Within r2SCAN meta-GGA, the (102) surface of Ge(CN2)2 (space group P-4n2) is found to have a surface energy of 0.3 J/m2.